First-principles data

| Compound | Symmetry | Functional | Remark | ΔH_mix relative to Pt2CuAl (P4/mmm) and Ag2CuAl (P4/mmm) [meV/atom] |
|---|---|---|---|---|
| Ag3PtCu2Al2 | Fmmm | r²SCAN+SOC | doubtful: the cell and its end members may not have kept one structure | 12.79 |